TASK gives K3TaSeTe3 (R3m) a calculated largest energy gap near the Fermi level of 2.259 eV and a calculated HOMO-LUMO gap of 2.259 eV. HSE06 predicts that a neutral In-on-Ga antisite (InGa) (site 5 of 6) in InGa6Sb7 (#8) (42-site supercell, all Δμ = 0 relative to the elemental phases) (remark: doubtful: it includes the strain energy of another functional's geometry) has an energy of formation of 0.13 eV. HSEsol predicts that BiF2Cl (001) (#63) (10.8 Å slab) has an ionization energy of 8.86 eV. PBEsol gives a neutral Se-on-Te antisite (SeTe) (site 2 of 3) in HgZn5Se3Te3 (#8) (36-site supercell, all Δμ = 0 relative to the elemental phases) an energy of formation of -0.46 eV. HSE06 predicts that BaSrW2O8 (#119) has a volume of 18.3 Å^3/atom. r2SCAN predicts that HfZr2Zn3 (P4/mmm) has a volume of 18.1 Å^3/atom. HSEsol predicts that a substitutional Zn impurity at the Pt site (ZnPt) in PtSi2 (#225) (1/16 substitution) has a density of states within about 0.4 eV of the Fermi energy of 0.282 states/eV per atom. SevenNet-l3i5 (machine-learned potential) gives a substitutional Cd impurity at the Mg site (CdMg) (next to 3 In, 3 Ir, 4 Mg and 1 Ni) in Mg4IrNiIn2 (#187) (1/16 substitution) a substitutional energy of 0.10 eV. PBEsol gives La2CoIr3 (#166) a density of states within about 0.4 eV of the Fermi energy of 0.972 states/eV per atom, a Voigt–Reuss–Hill shear modulus of 60.28 GPa, a VRH Young's modulus of 162.6 GPa, a highest Gamma-point phonon wavenumber of the calculated cell of 212.4 cm-1, an E_mix (ref. LaIr2 and LaCo2, both Fd-3m) of -26.36 meV per atom and a Poisson's ratio (Voigt–Reuss–Hill average) of 0.348. PBEsol gives Mg4In3Ga2 (100) (#12) (9.2 Å slab) a surface formation energy of 0.68 J m-2. r2SCAN predicts that a neutral Nb-on-Ta antisite (NbTa) (site 2 of 4) in Ta4NbWP6 (#44) (36-site supercell, all Δμ = 0 relative to the elemental phases) has an energy of formation of -0.18 eV. PBEsol gives Hf2STe3 (P-3m1) (remark: doubtful: it includes the strain energy of another functional's geometry) a formation enthalpy of -0.99 eV/atom.